Computed values

According to r²SCAN, Ca2MgZnAs2Cl2 (space group #156) has a B_0 of 22 GPa.

According to r²SCAN, Al2ZrN3 (space group #186) has a ρ of 4.64 g cm⁻³, an energy above the lowest-energy combination of other phases of 113 meV/atom and a cohesive energy E_c of 6.17 eV atom⁻¹.

At the r²SCAN level, a (110)-oriented cubic pyrochlore thulium pyrogermanate surface (remark: 4f levels left out) shows an IP of 6.18 eV.

According to r²SCAN, the (112) surface of ScTaB4 (space group Immm) has a work function φ of 4.22 eV.